Simulation summary

formula & space group & system & method & Curie-Weiss temperature by the fit to orders in HSE06 [K] & measured \\
\hline
tetragonal Cu$_2$GeO$_4$ & I4$_1$/a & transition: Néel & HSE06 fit to orders & -101 & Cu2GeO4 (spinel, I41/amd): Curie-Weiss temperature -89 K \\
monoclinic V$_7$WO$_{16}$ & Cm & transition: Curie & HSE06 fit to orders & 87 & - \\
trigonal CaMnZnP$_2$ & P3m1 & transition: Néel & HSE06 fit to orders & -918 & - \\
cubic Mn$_3$WN$_4$ & P$\bar{4}$3m & transition: Néel & HSE06 fit to orders & -2073 & - \\